| crystal | case | functional | remark | d_min(Au-Au) in the cluster [Å] | nearest-neighbor distance to a surface O atom [Å] | cluster net charge from Bader analysis [e] | cluster net spin magnetic moment from Hirshfeld analysis [Bohr magnetons] | cluster–support adhesion energy, E_adh (gas-phase cluster fixed in the adsorbed geometry as reference, positive for binding) [eV] |
|---|---|---|---|---|---|---|---|---|
| Au_3 on clean RuO2(110) | energetically best mounded or standing shape | GGA-PBEsol | the slab's magnetism may be an artefact | 2.56 | 2.03 | 0.46 | 0.0 | 4.16 |